First-principles data

SiO2(101) surface in the α-cristobalite phase with a silanol number of 4.9 OH/nm² (single silanols), etch step (*O)3HfF + HF(g) → (*O)2HfF2···*OH (HF adding across the Hf-O back bond; Hf in place of the reacting Si atom), 1.63 nm² surface cell
functional: HSE06-D3(BJ)//r²SCAN+rVV10 with a ωB97M-V cluster correction
remark: not checked against measurements
reactant adsorption energy (negative if bound): -0.86 eV
E_rxn (product minus isolated reactants): -0.87 eV

low-density non-crystalline InGaZnO4 (mass density 5.53 g/cm³), O atom (bonded to 2 In and 1 Ga at 1.88 to 2.16 Å), pristine structure from quench run 8
functional: DFT (r2SCAN)
remark: such values missed their lab check; a learned potential made the glass
C_Q(¹⁷O): 6.87 MHz
η (EFG): 0.10

monoclinic HfO2 (P21/c), interstitial C, net spin 1 μB at charge -3 and 0 μB at charge -4, in a metastable form at charge -4
functional: HISS
remark: one charge is never the lowest (negative U); the same atoms are lower as another defect; the host also self-traps holes; such values missed their lab check
vertical emission energy for radiative capture of a hole by the defect in charge state -4: 3.51 eV
vertical optical ionization energy, hole to the valence band, initial charge state -3: 6.57 eV

diamond cubic Si (Fd-3m), interstitial Al, charge +1, Td symmetry, atom: the defect's Al, with 10 Si as neighbours
functional: DFT (r2SCAN)
on-site force constant along the stiffest axis (all other atoms fixed): 8.24 eV/Å²
on-site IFC (intermediate axis, other atoms fixed): 8.19 eV/Å²
on-site force constant along the softest direction (all other atoms fixed): 8.16 eV/Å²

clean (100)-oriented TiN surface, reaction Mo(C6H6)2 → C12H11Mo* + H* (by C-H scission, with the H going to the surface's N), cell footprint 1.16 nm², gas pressure set to 10 Pa
functional: transition-state theory on rev-vdW-DF2//r²SCAN+rVV10
remark: this method missed its lab check on sticking probabilities; a structure isn't fully relaxed; the product can fall back, so it assumes a further step that takes 1 s; with estimated vibrations
log10 of the site-normalized net reaction rate in s⁻¹ at 150 °C, with competing channels neglected: -16.0
log10 of the site-normalized net reaction rate in s⁻¹ at 250 °C, with competing channels neglected: -15.5
log10 of the site-normalized net reaction rate in s⁻¹ at 350 °C, with competing channels neglected: -15.1
log10 of the site-normalized net reaction rate in s⁻¹ at 450 °C, with competing channels neglected: -14.8

clean alpha-Al2O3 (0001), ordered monolayer of the phosphonic acid C4H11O3P (R-PO(OH)2 → RPO3H* + H*, R = butyl, H* on a surface anion), grafting density 3.41 molecules/nm², 2 per simulation cell
functional: rev-vdW-DF2
remark: not checked against measurements; protons moved, so the layer isn't quite the equation's product; includes a rearrangement of the surface
energy of reaction per attached molecule starting from the unfunctionalised substrate and the gas (negative if downhill): -3.84 eV
energy change per unit area on reaction of the gas with the uncoated surface (negative if energy is released): -13.1 eV/nm²

BBB* dissociation to B2* + B* at the (211) surface of iridium
functional: rev-vdW-DF2
remark: not checked against measurements
ΔEr (each adsorbed species calculated separately): -0.88 eV

SiHBr3* dissociation to SiHBr2* + Br* at the (110) surface of molybdenum
functional: RPBE//rev-vdW-DF2
remark: not checked against measurements
ΔEr (each adsorbed species calculated separately): -2.58 eV

a-In–Ga–Zn–O with cation ratio In:Ga:Zn = 1:3:2, In atom (neighbours O at 2.12, 2.16, 2.22, 2.24 and 2.35 Å; nearest metal Zn at 3.05 Å; 1.95 Å from the defect) with the most spin in its sphere at an O vacancy (charge +1; the missing O was bonded to 1 In and 2 Zn; nearest metals In at 2.0 Å, Zn at 2.0 Å, Zn at 2.5 Å, In at 3.4 Å and In at 3.4 Å)
functional: HSE06 on r²SCAN geometries
remark: not checked against measurements; a learned potential made the glass; this method's Ga and In couplings were 30 to 70% too small in two measured radicals; the isotropic part lacks core polarization; this form is never the stable one in HSE06
A_iso(¹¹⁵In): 3431 MHz
smallest-magnitude principal value of the ¹¹⁵In hyperfine tensor: 3344 MHz
¹¹⁵In hyperfine coupling tensor principal component (intermediate in magnitude): 3346 MHz
¹¹⁵In hyperfine coupling tensor principal component (largest in magnitude): 3604 MHz

amorphous In-Zn-O with In:Zn = 1:1, O atom (bonded to 3 In and 1 Zn; 2.96 Å from the defect) at interstitial H (charge -1; as H on metal; nearest metals Zn at 1.6 Å, In at 2.1 Å, In at 2.3 Å, Zn at 2.6 Å and Zn at 3.1 Å)
functional: LAK on r²SCAN geometries
remark: such values missed their lab check; a learned potential made the glass; usually not the lowest form at this charge; includes a lasting rearrangement of the glass
C_Q(¹⁷O): 2.64 MHz

HfO2 (polar orthorhombic Pca2₁) doped with Sc on 6.25% of the cation sublattice and charge-balanced by vacancies on 1.56% of O sites, (111) thin film under -1% epitaxial strain, equal biaxial, one Hf30Sc2O63 SQS supercell, single-domain, Cartesian 1 along the longest lattice vector of the polar cell, 3 along +P with fluorite as the zero of polarization
functional: DFT (r2SCAN)
remark: not checked against measurements
elastic constant C11: 405 GPa
elastic constant C22: 412 GPa
elastic constant C33: 414 GPa
elastic constant C23: 139 GPa
elastic constant C13: 125 GPa
elastic constant C12: 162 GPa

gaseous MoF5(NHMe), name: pentafluoro(methylamido)molybdenum
functional: ωB97M-V//ωB97X-D3(BJ)
Mo 4d character of the added electron's orbital in the geometry-optimised anion: 67 %
F 2p character of the added electron's orbital in the geometry-optimised anion: 24 %
proportion of the additional electron's orbital in the relaxed negative ion not described by the free atoms' occupied shells: 6 %
excess-electron orbital RMS radius (optimised anion): 1.3 Å

gas-phase electron–IrF2Cl2 collision process yielding the IrFCl2⁺ fragment ion, a neutral F atom and 2 free electrons
functional: r²SCAN-D4//ωB97X-D3(BJ)
remark: not checked against measurements; a ground state's spin is unsure
0 K thermochemical limit for the reaction: 13.36 eV

attack of HF(aq) that breaks the Si–N bond of Si(NHSiH3)F2-NHSiH3 (a cluster representing silicon nitride), explicit solvation by 3 further H2O, 1 mol dm⁻³ etchant, by an associative mechanism
functional: PBE0-D3(BJ)/SMD//B3LYP-D4
remark: this method missed its lab check
Gibbs free energy of the reactant complex relative to the separated reactants at 25 °C: 26.9 kJ/mol
Gibbs free energy of the first transition state (Si-F bond formation and 2 H transfers) relative to the separated reactants at 25 °C: 42.9 kJ/mol
Gibbs energy change from the separated reactants to the first intermediate (adduct) at 25 °C: 18.5 kJ/mol
G(INT2, adduct) − G(separated reactants) at 25 °C: -9.2 kJ/mol
ΔG(separated reactants → product complex) at 25 °C: -36.8 kJ/mol

hexagonal lanthana, Fe substituting for La (FeLa), charge-state-specific ground-state geometry
functional: DFT (r2SCAN)
remark: not checked against measurements
trap level Et − Ev (+1/0): 0.06 eV
dε(+1/0)/dP, referenced to the VBM: -2 meV/GPa
∂(E_CBM − ε(+1/0))/∂P: 4 meV/GPa

single gas-phase pair of neutral S and Co atoms, energy: CM frame, scattering: classical, potential: repulsive part, state: lowest found
functional: scalar-relativistic ωB97M-V
remark: not checked against measurements
cross section for momentum transfer at an energy of 100 eV: 2.86 Å²
cross section for momentum transfer at an energy of 300 eV: 1.76 Å²
cross section for momentum transfer at an energy of 1000 eV: 0.910 Å²
cross section for momentum transfer at an energy of 3000 eV: 0.427 Å²

bilayer SnS2 stacked AbC AcB with one layer rotated in plane by 180°, out-of-plane pressure of 8 GPa, stacking labeled bottom to top, anions in uppercase
functional: HSE06 on r²SCAN+rVV10 geometries
remark: not checked against measurements
average electrostatic potential at the top-layer atoms relative to the bottom-layer atoms: 68.9 mV

wurtzite AlN co-doped with Mg (33.3% of cation sites) and Ta (16.7% of cation sites), fully relaxed, single Al24Mg16Ta8N48 SQS
functional: r²SCAN+rVV10
CN_eff(Al): 3.8
average length of bonds to Al: 1.898 Å
CN_eff(Ta): 3.9
average length of bonds to Ta: 1.951 Å
CN_eff(Mg): 3.9
average length of bonds to Mg: 2.050 Å

dissociation of adsorbed Ru(CH2CHCHCH2) into Ru* and CH2CHCHCH2* on Ru(0001)
functional: optB88-vdW//rev-vdW-DF2
remark: this method puts whole depositions too far uphill
ΔEr (each adsorbed species calculated separately): -0.14 eV

Al-doped, O-deficient anatase TiO2 (2 Al_Ti + 1 V_O in 16 f.u.), 1 SQS cell, stress = 0
functional: r²SCAN+rVV10
remark: this method missed its lab check; these methods wrongly put other TiO2 phases below rutile
ΔE vs. rutile: 38.3 meV per formula unit

reaction Ru(cyclo[CCHCHCHCHCH])* → Ru* + cyclo[CCHCHCHCHCH]* on Ru/Si-terminated CsCl-type RuSi(110)
functional: rev-vdW-DF2
r(Ru···C) of the scissile bond in the transition structure: 2.42 Å
absolute value of the transition-state imaginary frequency, frozen slab: 54 1/cm
net adsorbate charge at the transition state from Bader analysis: -1.36 e
ZPE correction to Ea,fwd: -0.05 eV